When the (110) surface of rock-salt YN (8.6 Å film) is calculated with DFT (LDA) (remark: doubtful: it includes the strain energy of another functional's geometry), the surface energy per unit area is 2.6 J/m2.

We ran DFT-PBE on Mg₂STe (No. 8) and found that its minimum atomic pair distance r_min is 2.462 Å.